With WC, we obtain for neutral Li in an interstitial position in RbGeSbBr$_{6}$ (space group P312) (27-site supercell) a total magnetization of the cell of 1 μ_B. Calculations on a neutral Al interstitial in FeAlF$_{6}$ (space group P$\bar{3}$1c) (48-site supercell) with DFT-PBEsol yield a total magnetization of the cell of 27 μ_B and a maximum spin magnetic moment on a single atom of 3.913 μ_B. Calculations on a neutral vacant In site (site 1 of 4) in In$_{2}$GaP$_{2}$As (space group Pm) (24-site supercell) with DFT-r2SCAN (remark: doubtful: the moment doesn't fit the electron count, so bands are partly filled on this k-mesh) yield a total magnetization of the cell of 0.822 μ_B and a maximum spin magnetic moment on a single atom of 0.422 μ_B. With DFT-r2SCAN, we obtain for a neutral Ni antisite on the Zr site (10-fold site) in Zr$_{3}$Ni$_{4}$Sb$_{2}$As$_{2}$ (space group Fmm2) (33-site supercell) (remark: doubtful: the moment doesn't fit the electron count, so bands are partly filled on this k-mesh) a total magnetization of the cell of 2.458 μ_B and a maximum spin magnetic moment on a single atom of 1.050 μ_B. With DFT-HSE06, we obtain for a neutral vacant In site in HfMn$_{4}$In (space group F$\bar{4}$3m) (24-site supercell) (remark: doubtful) a total magnetization of the cell of 53.23 μ_B. With r2SCAN+rVV10, we obtain for a Fe substitutional on Mn in Mg$_{5}$MnS$_{6}$ (space group C2/m) (1 in every 4 substituted) a total magnetization of the cell of 19 μ_B and a maximum spin magnetic moment on a single atom of 4.499 μ_B. Calculations on a neutral vacant Ge site in Cs$_{2}$GeAs$_{2}$ (space group Ibam) (30-site supercell) with DFT-r2SCAN yield a total magnetization of the cell of 4 μ_B and a maximum spin magnetic moment on a single atom of 0.424 μ_B. Calculations on a neutral vacant P site (7-fold site) in SrMg$_{5}$P$_{4}$ (space group P$\bar{3}$m1) (40-site supercell) with DFT-r2SCAN (remark: doubtful: the k-mesh, or the interpolation on it, may be too coarse) yield a total magnetization of the cell of 1 μ_B and a maximum spin magnetic moment on a single atom of 0.060 μ_B. With DFT-r2SCAN, we obtain for MnB (space group I41/amd) a total magnetization of the cell of 35.13 μ_B and a maximum spin magnetic moment on a single atom of 2.337 μ_B. With r2SCAN+D3(BJ)-ATM, we obtain for a Ge substitutional on Bi in Bi$_{6}$TeO$_{12}$ (space group R$\bar{3}$) (doped with 8.33% germanium) a total magnetization of the cell of 1 μ_B and a maximum spin magnetic moment on a single atom of 0.151 μ_B. Calculations on an As substitutional on S (site 2 of 2) in SeS (selenium monosulfide) (space group P2$_{1}$2$_{1}$2$_{1}$) (1 in every 16 substituted) with vdW-DF-C09 yield a total magnetization of the cell of 0.994 μ_B and a maximum spin magnetic moment on a single atom of 0.385 μ_B. Calculations on a neutral vacant Al site in Mg$_{4}$AlNbO$_{8}$ (space group F$\bar{4}$3m) (56-site supercell) with SCAN+rVV10 yield a total magnetization of the cell of 3 μ_B and a maximum spin magnetic moment on a single atom of 0.547 μ_B. With r2SCAN+D3(BJ)-ATM, we obtain for a neutral vacant Zn site (next to 3 S and 1 Se) in Hg$_{2}$Zn$_{2}$S$_{3}$Se (space group Pm) (32-site supercell) (remark: doubtful) a total magnetization of the cell of 0.146 μ_B and a maximum spin magnetic moment on a single atom of 0.055 μ_B. Calculations on a Sn substitutional on Sb in Al$_{4}$As$_{3}$Sb (space group I2$_{1}$2$_{1}$2$_{1}$) (1 in every 4 substituted) with HSEsol (remark: doubtful) yield a total magnetization of the cell of 1 μ_B. With DFT-r2SCAN, we obtain for a neutral Br vacancy (site 1 of 2) in Rb4AuBr3 (space group Cmmm) (32-atom cell) a total magnetization of the cell of 1 μ_B and a maximum spin magnetic moment on a single atom of 0.023 μ_B. With r2SCAN+rVV10, we obtain for a neutral vacant O site (site 3 of 3) in BaTiO$_{3}$ (BTO) (space group C2/m) (30-site supercell) a total magnetization of the cell of 2 μ_B and a maximum spin magnetic moment on a single atom of 0.394 μ_B. Calculations on an O substitutional on F in K$_{2}$NaCuF$_{6}$ (space group Fm$\bar{3}$m) (doped with 16.7% oxygen) with DFT-r2SCAN yield a total magnetization of the cell of 3 μ_B and a maximum spin magnetic moment on a single atom of 1.121 μ_B. With DFT-r2SCAN, we obtain for a Bi substitutional on Se (site 7 of 7) in Mg$_{3}$Zn$_{4}$Se$_{7}$ (space group R3m) (1 in every 21 substituted) a total magnetization of the cell of 1 μ_B and a maximum spin magnetic moment on a single atom of 0.332 μ_B. With optB88-vdW, we obtain for a neutral Al interstitial in LiAlSi$_{2}$O$_{6}$ (space group C222) (40-site supercell) a total magnetization of the cell of 1 μ_B and a maximum spin magnetic moment on a single atom of 0.098 μ_B. With DFT (LDA), we obtain for a neutral Sb vacancy in HSbS2 (space group P-1) (32-atom cell) a total magnetization of the cell of 0.963 μ_B and a maximum spin magnetic moment on a single atom of 0.190 μ_B. With rVV10, we obtain for a Cl substitutional on S in Ga$_{2}$SeS (space group R$\bar{3}$m) (1 in every 8 substituted) (remark: doubtful) a total magnetization of the cell of 0.407 μ_B and a maximum spin magnetic moment on a single atom of 0.047 μ_B. Calculations on a neutral vacant Cd site (site 3 of 5) in Cd$_{5}$ZnSTe$_{5}$ (space group P3m1) (36-site supercell) with r2SCAN+D4 (remark: doubtful: the moment doesn't fit the electron count, so bands are partly filled on this k-mesh) yield a total magnetization of the cell of 0.946 μ_B and a maximum spin magnetic moment on a single atom of 0.161 μ_B. With r2SCAN+rVV10, we obtain for a Cu substitutional on Mg in MgHgO$_{2}$ (space group R$\bar{3}$m) (1 in every 13 substituted) a total magnetization of the cell of 1 μ_B and a maximum spin magnetic moment on a single atom of 0.701 μ_B. With TASK, we obtain for a neutral vacant Mg site (site 2 of 2) in MgZnO$_{2}$ (space group P$\bar{4}$2$_{1}$m) (32-site supercell) a total magnetization of the cell of 1.987 μ_B and a maximum spin magnetic moment on a single atom of 0.418 μ_B.